First-principles data

Within r2SCAN with HSE06 band edges, a substitutional vanadium impurity at the Mg site in magnesium cyanamide [R-3m] (in the growth limit that most favours this defect) is found to have a defect formation energy of the +3 charge state for EF at the valence band edge of 0.60 eV, a defect formation energy of the +2 charge state for EF at the valence band edge of -0.08 eV and a defect formation energy of the +1 charge state for EF at the valence band edge of 0.32 eV.
niobium oxytrifluoride [Aem2] was studied in r2SCAN+rVV10, where its rms vibrational amplitude of F in the a direction at 298 K equals 0.121 Å, its rms displacement of F along the b axis at 298 K equals 0.115 Å and its rms displacement of F along c at 298 K equals 0.124 Å.